Calculated properties

According to r2SCAN, ZrMoSi [#139] has a Zr-site V<sub>zz</sub> of -3.89 ×10²¹ V/m², a η<sub>Q</sub>(Zr) of 0.01, a magnitude of C<sub>Q</sub>(Zr) of 16.6 MHz, a highest pure quadrupole resonance frequency of zirconium of 4.97 MHz, a Mo-site V<sub>zz</sub> of -1.07 ×10²¹ V/m² and a η<sub>Q</sub>(Mo) of 0.56.